Relaxed structures from a DFT study of the reaction Ru(acac)3* → Ru(acac)2* + acac* on Ru(10-15) precovered with 5.9 O per nm²

They can include metastable forms and reference structures, such as a clean host or a free molecule. Learned potentials proposed many of the starting structures, and made any amorphous part.

A slab (O10Ru100), relaxed in rev-vdW-DF2 with the first 50 atoms held:
110
Lattice="14.2115 0 0 -6.4626 11.9131 0 0 0 27.5" pbc="T T F"
Ru 7.378 0.919 6
Ru 6.086 3.301 6
Ru 4.793 5.684 6
Ru 3.501 8.067 6
Ru 2.208 10.449 6
Ru 0.273 0.148 6.134
Ru -1.02 2.53 6.134
Ru -2.312 4.913 6.134
Ru -3.605 7.296 6.134
Ru -4.897 9.678 6.134
Ru 4.793 1.058 6.803
Ru 3.501 3.441 6.803
Ru 2.208 5.824 6.803
Ru 0.916 8.206 6.803
Ru -0.377 10.589 6.803
Ru 11.899 0.287 6.937
Ru 10.607 2.67 6.937
Ru 9.314 5.053 6.937
Ru 8.022 7.435 6.937
Ru 6.729 9.818 6.937
Ru 2.208 1.198 7.607
Ru 0.916 3.581 7.607
Ru -0.377 5.963 7.607
Ru -1.669 8.346 7.607
Ru -2.962 10.729 7.607
Ru 9.314 0.427 7.741
Ru 8.022 2.81 7.741
Ru 6.729 5.192 7.741
Ru 5.437 7.575 7.741
Ru 4.144 9.957 7.741
Ru -0.377 1.338 8.41
Ru -1.669 3.72 8.41
Ru -2.962 6.103 8.41
Ru -4.254 8.485 8.41
Ru -5.547 10.868 8.41
Ru 6.729 0.567 8.544
Ru 5.437 2.949 8.544
Ru 4.144 5.332 8.544
Ru 2.852 7.714 8.544
Ru 1.559 10.097 8.544
Ru 11.25 1.477 9.214
Ru 9.957 3.86 9.214
Ru 8.665 6.242 9.214
Ru 7.372 8.625 9.214
Ru 6.08 11.008 9.214
Ru 4.144 0.706 9.348
Ru 2.852 3.089 9.348
Ru 1.559 5.471 9.348
Ru 0.267 7.854 9.348
Ru -1.026 10.237 9.348
Ru 8.652 1.613 9.981
Ru 7.393 4.001 10.018
Ru 6.086 6.382 10.004
Ru 4.801 8.769 10.017
Ru 3.505 11.164 10.018
Ru 1.571 0.854 10.117
Ru 0.283 3.235 10.137
Ru -2.33 7.998 10.118
Ru -3.597 10.366 10.141
Ru -1.017 5.62 10.165
Ru 6.066 1.743 10.824
Ru 4.778 4.155 10.791
Ru 3.505 6.511 10.797
Ru 2.182 8.896 10.823
Ru 0.902 11.28 10.817
Ru 13.152 0.974 10.924
Ru 11.905 3.368 10.922
Ru 10.578 5.728 10.938
Ru 9.291 8.129 10.917
Ru 8.005 10.518 10.913
Ru 3.467 1.882 11.608
Ru 0.912 6.639 11.601
Ru -1.699 11.45 11.617
Ru 2.177 4.269 11.676
Ru 7.991 5.874 11.749
Ru 6.696 8.261 11.738
Ru -0.358 9.059 11.65
Ru 5.417 10.642 11.738
Ru 10.651 1.102 11.778
Ru 9.306 3.549 11.771
Ru -4.243 11.57 12.295
Ru 0.949 2 12.357
Ru -0.323 4.464 12.381
Ru -3.038 9.24 12.446
Ru 7.958 1.24 12.512
Ru 6.68 3.662 12.454
Ru 5.404 6.001 12.481
Ru -1.674 6.781 12.454
Ru 4.136 8.426 12.455
Ru 2.851 10.742 12.465
Ru 8.57 9.387 13.111
Ru 7.409 11.636 13.116
O 9.588 2.114 13.186
Ru 12.614 2.191 13.158
Ru 11.275 4.594 13.152
Ru 9.911 6.904 13.171
Ru 4.154 3.864 13.288
Ru 2.943 6.15 13.295
O -1.355 8.561 13.288
Ru 5.506 1.407 13.37
Ru 1.658 8.625 13.378
Ru 0.376 11.02 13.374
O 0.051 1.412 14.052
O -1.259 3.933 14.056
O -4.115 8.696 14.097
O -2.69 6.28 14.155
O 4.573 2.652 14.594
O 2.205 7.182 14.611
O 6.098 0.255 14.741
O 1.044 9.809 14.715
